DFT results

[rev-vdW-DF2] Hf6Al3C2N (space group C2/m) (remark: doubtful: it includes the strain energy of another functional's geometry): energy of mixing from Hf2AlN and Hf2AlC in the R-3m structure = -15.70 meV/atom